{"compound": "amorphous In-Zn oxide (In:Zn = 5:1)", "system": "O atom (bonded to 4 In at 2.10 to 2.35 Å), defect-free, quenched sample 6", "method": "r2SCAN with semicore states", "remark": "such values missed their lab check; a learned potential made the glass", "quadrupole coupling C_Q of ¹⁷O [MHz]": 1.54}
{"compound": "reaction 3 Ni(s) + Al(CH3)3(g) → Ni3Al(s) + 3/4 C(s) + 9/4 CH4(g)", "method": "r2SCAN+rVV10//rev-vdW-DF2", "remark": "this method missed its lab check, putting depositions too far uphill", "electronic reaction energy [eV]": -2.99, "reaction free energy with each gas at 1 bar (200 °C) [eV]": -3.32, "reaction free energy with each gas at 1 bar (300 °C) [eV]": -3.39, "reaction free energy with each gas at 1 bar (400 °C) [eV]": -3.46}
{"compound": "R3m-phase InGaZnO4 doped on the Zn site at Re/(Re + Zn) = 11.1 at.% (1.4×10²¹ Re atoms/cm³)", "system": "crystal with Ga and Zn in separate layers, ordered array of neutral dopants, lattice fixed at undoped r2SCAN, site symmetry 1, no SOC", "method": "LAK on r2SCAN geometries", "remark": "not checked against measurements; another form is close in energy, and other methods may prefer it", "calculated mean energy of the lowest majority-spin impurity band in the gap (above the valence band edge) [eV]": 0.92, "calculated bottom of the lowest majority-spin impurity band in the gap (above the valence band edge) [eV]": 0.91, "calculated top of the lowest majority-spin impurity band in the gap (above the valence band edge) [eV]": 0.94, "filling of the lowest majority-spin impurity band in the gap [%]": 100, "share on Re of the lowest majority-spin impurity band in the gap [%]": 69, "share on Re's neighbors of the lowest majority-spin impurity band in the gap [%]": 17}
{"compound": "CH3CH2CH2N(CH3)CH3 on the Ni/Si-terminated NiSi(010) surface (b < a < c setting)", "method": "detailed balance with unit sticking on optB88-vdW//rev-vdW-DF2", "remark": "the same calculation in rev-vdW-DF2 missed its lab check on binding energies", "log10 of the desorption rate constant in s⁻¹ (200 °C)": 4.6, "log10 of the desorption rate constant in s⁻¹ (300 °C)": 6.9, "log10 of the desorption rate constant in s⁻¹ (400 °C)": 8.5}
{"compound": "amorphous SiO2 at a free-OH density of 1.4 nm⁻²", "system": "reaction Si(CF3COO)2* + CF3COOH(g) → Si(CF3COO)3* + H* (on O) at a top Si atom (originally bonded to 4 O), cell area 1.45 nm²", "method": "r2SCAN+rVV10", "remark": "not checked against measurements; a state may be metastable; another Si also takes a fifth neighbour, which the equation doesn't show; one patch of a glass that a learned potential made; the site is in a strained three-membered ring; the surface is metastable, as it has a lower form", "reaction energy of the ligand's uptake [eV]": -0.51}
{"compound": "monoclinic hafnium oxide", "system": "H_i-Mg_Hf pair, total magnetization (μB): 1 for q = -2, 0 for q = -3, metastable minimum for q = -2", "method": "DFT (r2SCAN)", "remark": "one charge is never the lowest (negative U); the pair isn't bound at some charges; one vibration describes it poorly; such barriers missed their lab check, and real ones can be far lower", "classical capture barrier from the configuration-coordinate curves (electron capture at charge -2) [eV]": 0.31}
{"compound": "Si30C10O55H30 supercell representing OSG (SiCOH) with 1 terminal methyl per 3 Si", "system": "reaction Si-CH3 + CH3OH → Si-OCH3 + CH4 of one molecule with one Si-CH3 bond, at one 1.83 Å bond picked for a low product, with the attacked Si bonded to 3 O and 1 C, and the leaving C to 3 H and 1 Si at angles of 110°, 111° and 112° to the bond, with the molecule beside it, before it reacts", "method": "r2SCAN+rVV10", "remark": "the glass is a bond-switching model", "distance from the attacked Si to the leaving C [Å]": 1.83, "distance from the attacked Si to the molecule's O [Å]": 4.85, "distance from the molecule's O to the transferred H [Å]": 0.97, "distance from the leaving C to the transferred H [Å]": 3.48}
{"compound": "beta-silicon nitride", "space_group": "P6_3/m, No. 176", "system": "Ge_Si-C_Si pair, charge +1, spin 1/2, about C1 symmetry, nucleus: Si with 4 N at 1.72 to 1.73 Å, 1.72 Å from the atom with the most spin", "method": "r2SCAN on HSE06 geometries", "remark": "the isotropic part lacks core polarization", "isotropic ²⁹Si hyperfine coupling a [MHz]": 30.7, "axial ²⁹Si hyperfine coupling b (A∥ = a + 2b) [MHz]": 0.70}
{"compound": "a-InGaZnO (In:Ga:Zn = 2:1:2)", "system": "13 O atoms (those within 4 Å of the defect) at an O vacancy holding one H (charge -1; as H on metal; the missing O was bonded to 1 In, 1 Ga and 1 Zn; nearest metals Ga at 1.8 Å, Zn at 1.9 Å, Zn at 2.5 Å, In at 2.7 Å and Ga at 3.6 Å)", "method": "DFT (r2SCAN)", "remark": "not checked against measurements; a learned potential made the glass; it may ionize in a larger cell; metals trap two of the electrons, and in HSE06 such forms are almost never as stable as charge +1; without the cell's charged background, about 0.2 eV higher per unit of positive charge", "mean initial-state O 1s binding-energy shift (relative to the same atoms without the defect) [eV]": -0.23}
{"compound": "4H-SiC(0001) with one Si–OH bond at every outermost Si atom", "system": "band of the O-H stretch of hydrogen-bonded OH bonded to Si (the 3rd highest in wavenumber of 3 such; one mode per cell) at the reacting site after the step O-H* + HfCl4 → O-HfCl3* + HCl, simulation cell of 1.0 nm²", "method": "DFT (PBEsol)", "remark": "not checked against measurements; an idealized termination; the product may have lower forms", "infrared intensity (per cell, field normal to the surface) [km/mol]": 250}
{"compound": "aqueous cleavage of the Ge-Ge bond of GeH3-GeH3 (a cluster model of germanium) by water (helped by NH3)", "system": "microsolvated by 3 additional H2O, c(etchant) = 1 mol/L, direct path without an adduct", "method": "r2SCAN-D4/SMD//B3LYP-D4", "remark": "this method missed its lab check; the change with temperature is unreliable; ωB97M-V's barriers for Ge and SiGe are far above those from measured etch rates", "log10 of the Eyring rate per bond in s⁻¹ (80 °C, 1 mol/L of etchant)": -6.2}
{"compound": "amorphous In-Ga-Zn oxide (In:Ga:Zn = 4:2:3)", "system": "hydroxyl's O at interstitial H (charge +1)", "method": "r2SCAN with half a core hole", "remark": "such values missed their lab check; a learned potential made the glass; some sites aren't minima in HSE06; some sites include a lasting rearrangement of the glass", "scatter (1σ) of the shift of the centroid of the O K-edge absorption (over 24 sites) [eV]": 0.22, "shift of the centroid of the O K-edge absorption (relative to the same atom without the defect, mean over the 6 sites where it's bonded to 2 In and 1 Zn) [eV]": 1.42, "shift of the centroid of the O K-edge absorption (relative to the same atom without the defect, mean over the 4 sites where it's bonded to 3 In) [eV]": 1.41}
{"compound": "MeOH adsorbed on hydroxylated monoclinic ZrO2(001), with 7.5 bridging OH per nm²", "system": "molecularly adsorbed at 0.93 per nm²", "method": "rev-vdW-DF2//r2SCAN+rVV10", "remark": "not checked against measurements", "adsorption energy (negative if bound) [eV]": -0.94}
{"compound": "c-boron nitride", "system": "H_i-Si_B pair, charge +1, spin 1/2, about C3v symmetry, nucleus: H with 3 B at 1.60 Å, 1 Si at 1.63 Å and 3 N at 1.79 Å, part of the defect and with the most spin", "method": "hybrid DFT (HSE06)", "remark": "this charge is never the stable one", "principal ¹H hyperfine value (smallest in size) [MHz]": 1220, "principal ¹H hyperfine value (middle in size) [MHz]": 1220, "principal ¹H hyperfine value (largest in size) [MHz]": 1254}
{"compound": "bare Mo(110)", "system": "band of the twist of NH2 bonded to two Mo (mixed with the wag of NH2 bonded to two Mo; the higher in wavenumber of 2 such; one mode per cell) at the reacting site after the step N2H4 → NH2* + NH2* (N2H4 dissociates at its N-N bond), 1.1 nm² cell", "method": "rev-vdW-DF2", "remark": "such values missed their lab check in r2SCAN+rVV10; the product may have lower forms", "harmonic wavenumber [cm-1]": 663}
{"compound": "oxygen vacancy near the SiO2/Ge(001) interface", "system": "layer: amorphous SiO2, distance from interface 2: 2.8 Å, bonded atoms: 2 Si", "method": "HISS", "remark": "one site in one model; one charge is only metastable; not converged with the cell's size; the same calculation in HSE06 missed its lab check", "transition level above valence band of Ge (+2/+1) [eV]": -0.17, "transition level above valence band of Ge (+2/0) [eV]": -0.91}
{"compound": "GaAs (gallium arsenide)", "space_group": "F-43m, No. 216", "system": "ordered alloy with Cd substituting for 1 of 8 Ga atoms, cell formula Ga7CdAs8, SG F-43m, charge 0, shear plane (111), shear direction [11-2], other σ_ij = 0", "method": "DFT (r2SCAN)", "true shear stress (at 42% shear strain) [GPa]": 5.43, "true shear stress (at 45.5% shear strain) [GPa]": 5.27}
{"compound": "hexagonal La2O3", "space_group": "P-3m1", "system": "Ge on La's site next to Y on La's site, charge 0, spin 1/2, about Cs symmetry, nucleus: La with 7 O at 2.37 to 2.83 Å, 3.87 Å from the atom with the most spin, mean of 2 alike", "method": "PBEsol on HSE06 geometries", "remark": "this charge is never the stable one; the isotropic part lacks core polarization", "isotropic ¹³⁹La hyperfine coupling a [MHz]": 9.97, "axial ¹³⁹La hyperfine coupling b (A∥ = a + 2b) [MHz]": 1.38}
{"compound": "polar orthorhombic (Pca21) HfO2 with Lu on 6.25% of the cation sites and compensating vacancies on 1.56% of the O sites", "system": "clamped to the polar phase's (001) plane at 0% biaxial strain, in its own lowest orientation, one quasi-random Hf30Lu2O63 cell", "method": "DFT (r2SCAN)", "remark": "not checked against measurements", "calculated band gap (counting any defect levels) [eV]": 3.91}
{"compound": "Cl dopant at the O site of amorphous Ga-Zn-O with cation ratio Ga:Zn = 5:1", "system": "on a threefold-coordinated O site with Ga neighbors at 1.84, 1.92 and 1.96 Å in the pristine host", "method": "HISS", "remark": "a learned potential made the glass; not checked against measurements; one site in one model; one of its charges may have a lower form", "transition level below conduction band (+1/-1) [eV]": -0.14}
{"compound": "amorphous form of InGaZnO4", "system": "14 O atoms (those within 4 Å of the defect) at an O vacancy holding one H (charge -1; as H on metal; the missing O was bonded to 3 In and 1 Zn; nearest metals In at 1.7 Å, Zn at 1.7 Å, In at 2.1 Å, In at 2.5 Å and Ga at 3.6 Å)", "method": "DFT (r2SCAN)", "remark": "not checked against measurements; a learned potential made the glass; it may ionize in a larger cell; metals trap two of the electrons, and in HSE06 such forms are almost never as stable as charge +1; without the cell's charged background, about 0.2 eV higher per unit of positive charge", "mean initial-state O 1s binding-energy shift (relative to the same atoms without the defect) [eV]": -0.03}
{"compound": "gas-phase ligand exchange Ni(dmap)2 + SiH(CH3)3 → NiH(dmap) + Si(CH3)3(OCH(CH2N(CH3)2)(CH3))", "system": "dmap: 1-dimethylamino-2-propoxide", "method": "r2SCAN-D4//ωB97X-D3(BJ)", "remark": "not checked against measurements; the saddle lies below the separated products", "activation enthalpy at 298 K (from separated reactants, triplet path) [kJ/mol]": 51.3}
{"compound": "structurally distorted (100)-oriented cubic TaN with a bare surface", "system": "surface Ta atom (bonded to 5 N, and to Cl of the adsorbate; 0.7 Å below the adsorbate-free surface's top heavy atom; one of 2 alike) beside intact adsorbed MoOCl4, adsorption density 0.65 nm⁻²", "method": "PBEsol ΔSCF on r2SCAN+rVV10 geometries", "remark": "its lab check passed, but had no case like this; the thin slab distorts; the surface is metastable, as it has a lower form; partly dissociated, with a bond stretched by over 18%; the slab is probably too thin, so it may be 0.4 eV off; its calibration, in a metal, may not carry over; at best metastable, as a reacted form is lower", "core-level Ta 4f7/2 binding energy (from the Fermi level, calibrated to one measured line) [eV]": 23.90}
{"compound": "amorphous In-Ga-Zn oxide (In:Ga:Zn = 1:2:1)", "system": "random O atom, defect-free", "method": "r2SCAN with half a core hole", "remark": "such values missed their lab check; a learned potential made the glass", "onset of the O K-edge absorption (where the cross-section reaches 0.25 Mb, with 1 eV broadening, calibrated to ZnO's measured peak, mean over the 7 sites where it's bonded to 2 In and 1 Ga) [eV]": 531.77, "onset of the O K-edge absorption (where the cross-section reaches 0.25 Mb, with 1 eV broadening, calibrated to ZnO's measured peak, mean over the 6 sites where it's bonded to 2 In, 1 Ga and 1 Zn) [eV]": 532.04, "onset of the O K-edge absorption (where the cross-section reaches 0.25 Mb, with 1 eV broadening, calibrated to ZnO's measured peak, mean over the 14 sites where it's bonded to 1 In and 2 Ga) [eV]": 532.39, "onset of the O K-edge absorption (where the cross-section reaches 0.25 Mb, with 1 eV broadening, calibrated to ZnO's measured peak, mean over the 4 sites where it's bonded to 1 In, 2 Ga and 1 Zn) [eV]": 532.68, "onset of the O K-edge absorption (where the cross-section reaches 0.25 Mb, with 1 eV broadening, calibrated to ZnO's measured peak, mean over the 8 sites where it's bonded to 1 In, 1 Ga and 1 Zn) [eV]": 531.83, "onset of the O K-edge absorption (where the cross-section reaches 0.25 Mb, with 1 eV broadening, calibrated to ZnO's measured peak, mean over the 4 sites where it's bonded to 1 In, 1 Ga and 2 Zn) [eV]": 532.29}
{"compound": "N dopant at the O site of amorphous Ga-Zn-O with cation ratio Ga:Zn = 1:2", "system": "3-site average, replaced O surrounded by 2 Ga and 1 Zn", "method": "hybrid DFT (HSE06)", "remark": "a learned potential made the glass; not checked against measurements, and a related check on crystals missed", "transition level above valence band (+1/-1) [eV]": 1.39}
{"compound": "HfZrO4 (HZO)", "space_group": "Pc, No. 7", "system": "H_i-Ta_Hf pair, total magnetization (μB): 1 for q = +1, 0 for q = 0, metastable minimum for q = +1", "method": "HSE06 + one-dimensional multiphonon theory", "remark": "one charge is never the lowest (negative U); a lower electronic state was found; one vibration describes it poorly; the host also self-traps holes; such values missed their lab check badly, and real capture can be far faster", "direct multiphonon capture cross-section at 300 K (hole capture at charge 0) [cm²]": 4.2e-17, "direct multiphonon capture cross-section at 150 K (hole capture at charge 0) [cm²]": 4.5e-17, "direct multiphonon capture cross-section at 450 K (hole capture at charge 0) [cm²]": 5.2e-17, "direct multiphonon capture coefficient at 300 K (hole capture at charge 0) [cm³/s]": 3.1e-10, "activation energy of the capture cross-section near 300 K (hole capture at charge 0) [eV]": 0.01}
{"compound": "otherwise H-covered Si(001)-2×1, with its top layer of Ge", "system": "band of the symmetric Ge-Si stretch of SiH2 bonded to two Ge (one mode per cell) at the reacting site before the step SiH2* → Si* + H2(g) (bridging the two atoms of one dimer (Ge and Ge)), 2.4 nm² cell", "method": "DFT (PBEsol)", "mean length of the stretching bonds [Å]": 2.347}
{"compound": "heavily doped Ge (Fd-3m) with Zn substituting for 1.56% of the host atoms (6.8×10²⁰ cm⁻³)", "system": "neutral dopants in a periodic supercell, undoped r2SCAN lattice parameters, without SOC, CBM taken at L", "method": "HSE06 on r2SCAN geometries", "remark": "not checked against measurements", "Fermi level below the valence band edge (undoped host with as many holes in rigid bands) [eV]": 0.489, "density of states at the Fermi level (undoped host with as many holes in rigid bands) [per eV per cm³]": 4.7e+21}
{"compound": "diamond(111), with one H on each top C atom, after adsorbing 2.3 H per nm²", "system": "reaction 1/2 H2(g) → H(surface), cell area 0.88 nm²", "method": "RPBE//r2SCAN+rVV10", "remark": "r2SCAN+rVV10 missed its lab check on metals; a rebuilt layer, which a real surface needn't reach", "mean reaction energy (from zero up to this coverage) [eV]": 1.16}
{"compound": "monoclinic gallium oxide", "system": "Ir_Ga center, charge +1, spin 1/2, on the Ga site with 6 O at a mean 2.00 Å, about Cs symmetry, nucleus: Ga with 4 O at 1.82 to 1.88 Å, 3.37 Å from the atom with the most spin, mean of 2 alike", "method": "hybrid DFT (HSE06)", "remark": "the isotropic part lacks core polarization", "principal ⁶⁹Ga hyperfine value (smallest in size) [MHz]": -14.7, "principal ⁶⁹Ga hyperfine value (middle in size) [MHz]": -15.3, "principal ⁶⁹Ga hyperfine value (largest in size) [MHz]": -16.4}
{"compound": "amorphous In-Zn-O with In:Zn = 1:2", "system": "O atom (neighbours Zn at 2.01 Å (which has 4 O), Zn at 2.03 Å (5 O), In at 2.05 Å (4 O), In at 2.25 Å (4 O); 2.44 Å from the defect) at an O vacancy (charge 0; the missing O was bonded to 4 In; nearest metals In at 1.7 Å, In at 1.8 Å, In at 2.5 Å, Zn at 2.9 Å and In at 2.9 Å), broadening of 1 eV, energy axis shifted so the ZnO peak matches experiment", "method": "r2SCAN with half a core hole", "remark": "such values missed their lab check; a learned potential made the glass; includes a lasting rearrangement of the glass", "onset of the O K-edge absorption (where the cross-section reaches 0.25 Mb) [eV]": 530.78, "centroid of the O K-edge absorption (over 528 to 548 eV) [eV]": 538.62, "peak energy of the O K-edge absorption (1st of 4 peaks) [eV]": 531.9, "peak energy of the O K-edge absorption (2nd of 4 peaks) [eV]": 534.3, "peak energy of the O K-edge absorption (3rd of 4 peaks) [eV]": 538.7, "peak energy of the O K-edge absorption (4th of 4 peaks) [eV]": 541.3}
{"compound": "reaction Al(C2H5)2(Cp)* → Al(C2H5)2* + (Cp)* on Al-terminated Ni2Al3(10-11)", "method": "harmonic transition-state theory on r2SCAN+rVV10//rev-vdW-DF2", "remark": "the same calculation in rev-vdW-DF2 missed its lab check on barriers; an adsorbate's ring lies on the surface, and has nearly left its metal; the barrier may be too low, as DFT didn't follow the whole path", "log10 of the forward rate constant in s⁻¹ (200 °C)": 9.7, "log10 of the forward rate constant in s⁻¹ (300 °C)": 10.0, "log10 of the forward rate constant in s⁻¹ (400 °C)": 10.2}